Simulation summary

Task: estimate the ωB97X-D3(BJ) result for gaseous GeCl4(py)⁻ (doublet, in loosely held pieces, anion of: tetrachloro(pyridine)germanium).
Answer: minimum Ge-Cl distance 2.218 Å and Ge–N separation 6.935 Å

Q: What does ωB97X-D3(BJ) give for gaseous GeCl3(OH) (name: trichloro(hydroxy)germane)?
A: The shortest Ge–Cl bond length (central atom to ligand) is 2.102 Å, the max. central atom-ligand distance d(Ge-Cl) is 2.117 Å, the Ge–O separation is 1.747 Å, the smallest ∠(Cl–Ge–Cl) is 108 °, the largest angle subtended at Ge by two Cl atoms is 110 ° and the smallest chlorine–germanium–oxygen angle is 106 °.

Q: What does ωB97X-D3(BJ) give for gaseous GeCl3(O2CH)⁺ (doublet, cation of: trichloro(formato)germane)?
A: The shortest Ge–Cl bond length (central atom to ligand) is 2.061 Å, the max. central atom-ligand distance d(Ge-Cl) is 2.142 Å, the shortest Ge–O bond length (central atom to ligand) is 1.862 Å, the max. central atom-ligand distance d(Ge-O) is 3.097 Å, the smallest ∠(Cl–Ge–Cl) is 113 ° and the largest angle subtended at Ge by two Cl atoms is 118 °.

Task: estimate the PBE0-D3(BJ) result for gaseous GeCl4(py) (py: pyridine).
Answer: d_min(Ge-Cl), central atom to ligand 2.149 Å, longest Ge–Cl coordination distance at the Ge center 2.181 Å, R(Ge-N), central atom-ligand 2.376 Å, partial charge on the central Ge from IAO population analysis 1.01 e and q(Ge) of the central atom from Bader analysis 2.00 e

Q: What does ωB97X-D3(BJ) give for gaseous GeCl3(NEt2)⁻ (doublet, anion of: trichloro(diethylamino)germane)?
A: The shortest Ge–Cl bond length (central atom to ligand) is 2.258 Å, the max. central atom-ligand distance d(Ge-Cl) is 2.375 Å, the Ge–N separation is 1.847 Å, the smallest ∠(Cl–Ge–Cl) is 99 °, the largest angle subtended at Ge by two Cl atoms is 149 ° and the smallest chlorine–germanium–nitrogen angle is 98 °.

Task: estimate the ωB97X-D3(BJ) result for gaseous GeCl3I⁺ (doublet, cation of: trichloroiodogermane).
Answer: shortest Ge–Cl bond length (central atom to ligand) 2.070 Å, max. central atom-ligand distance d(Ge-Cl) 2.088 Å, Ge–I separation 2.626 Å, smallest ∠(Cl–Ge–Cl) 115 °, largest angle subtended at Ge by two Cl atoms 116 ° and smallest chlorine–germanium–iodine angle 93 °

Q: What does ωB97X-D3(BJ) give for gaseous GeCl3(Me-amd) (name: trichloro(N,N'-dimethylacetamidinato)germane)?
A: The shortest Ge–Cl bond length (central atom to ligand) is 2.149 Å, the max. central atom-ligand distance d(Ge-Cl) is 2.190 Å, the shortest Ge–N bond length (central atom to ligand) is 1.898 Å, the max. central atom-ligand distance d(Ge-N) is 2.084 Å, the smallest ∠(Cl–Ge–Cl) is 98 ° and the largest angle subtended at Ge by two Cl atoms is 114 °.

Task: estimate the ωB97X-D3(BJ) result for gaseous GeCl3(NEtMe) (name: trichloro(ethylmethylamino)germane).
Answer: shortest Ge–Cl bond length (central atom to ligand) 2.122 Å, max. central atom-ligand distance d(Ge-Cl) 2.138 Å, Ge–N separation 1.795 Å, smallest ∠(Cl–Ge–Cl) 106 °, largest angle subtended at Ge by two Cl atoms 109 ° and smallest chlorine–germanium–nitrogen angle 110 °

Q: What does ωB97X-D3(BJ) give for gaseous GeCl3(OSiMe3)⁺ (doublet, cation of: trichloro(trimethylsiloxy)germane)?
A: The shortest Ge–Cl bond length (central atom to ligand) is 2.079 Å, the max. central atom-ligand distance d(Ge-Cl) is 2.109 Å, the Ge–O separation is 1.783 Å, the smallest ∠(Cl–Ge–Cl) is 111 °, the largest angle subtended at Ge by two Cl atoms is 114 ° and the smallest chlorine–germanium–oxygen angle is 105 °.

Task: estimate the ωB97X-D3(BJ) result for gaseous GeCl3(OMe)⁻ (doublet, anion of: trichloro(methoxy)germane).
Answer: shortest Ge–Cl bond length (central atom to ligand) 2.243 Å, max. central atom-ligand distance d(Ge-Cl) 2.383 Å, Ge–O separation 1.793 Å, smallest ∠(Cl–Ge–Cl) 101 °, largest angle subtended at Ge by two Cl atoms 150 ° and smallest chlorine–germanium–oxygen angle 95 °

Q: What does ωB97X-D3(BJ) give for gaseous GeCl3(NHMe)⁻ (doublet, anion of: trichloro(methylamino)germane)?
A: The shortest Ge–Cl bond length (central atom to ligand) is 2.256 Å, the max. central atom-ligand distance d(Ge-Cl) is 2.383 Å, the Ge–N separation is 1.847 Å, the smallest ∠(Cl–Ge–Cl) is 100 °, the largest angle subtended at Ge by two Cl atoms is 153 ° and the smallest chlorine–germanium–nitrogen angle is 93 °.